Simulation summary

Si3C2Ge (I-4m2), (100) surface, 8.2 Å film by DFT (PBE) (remark: doubtful: it includes the strain energy of another functional's geometry) => E_surf 1.1 J m-2